Simulation summary

Crystal & Symmetry & System & Functional & Remark & Result \\
\hline
Sr4AsNTe & Cmcm & - & r2SCAN + spin-orbit coupling & The undoped crystal's own electrons and holes change the coefficient by 10 μV/K or more up to 10¹⁹ per cm³ at 900 K, and the second set's often at heavier doping and lower temperature too. Those values hang on the gap, and on giving electrons and holes the same relaxation time. r2SCAN usually makes a gap too narrow. HSE06 gives these bands a gap of 1.13 eV & intrinsic σ/τ at 300 K 3.4e-06 ×10¹⁸ per Ω m s \\
tetragonal FeS & - & - & r2SCAN+rVV10 shifted to the HSE06 gap & - & refractive index n (λ → ∞) 2.82; high-frequency dielectric constant ε∞ 8.12; real refractive index (589 nm) 3.23; birefringence Δn at long wavelengths 0.933; refractive-index anisotropy at 589 nm 1.495; photon energy hν at the 1 per micron onset of direct absorption 2.24 eV \\
MgRu3Si2 & P4/mmm, tetragonal & - & DFT (r2SCAN) & - & energy of the lowest plasmon mode 21.78 eV; hyperbolic spectral bandwidth Δ(ħω) 0.00 eV \\
alpha-Al4SiC4 & - & p-type carriers & r2SCAN + spin-orbit coupling & - & largest ratio of power factor to scattering time at 300 K 14 ×10¹⁰ W/(m K² s); largest ratio of power factor to scattering time at 600 K 28 ×10¹⁰ W/(m K² s); largest ratio of power factor to scattering time at 900 K 41 ×10¹⁰ W/(m K² s) \\